Computed values

crystal  space group  system  functional  net spin magnetic moment per cell [μ_B]  maximum site-projected spin moment [μ_B]
trigonal CdAl₂HfO₆  P-3m1  Cu at the Cd position, 1 out of 4  PBEsol+U  1  0.620